## Sr2Pt3O8 (C2/m), no spin
r2SCAN meta-GGA results
crystallographic density Dx: 8.02 g cm⁻³
atomisation energy per atom: 4.83 eV atom⁻¹